Calculated properties

Within PET-MAD-S 1.6 (machine-learned potential), Ge4 Se1 Te3 in Cm, monoclinic (remark: without LO-TO splitting) is found to have a highest optical phonon frequency at Γ of 186 cm⁻¹.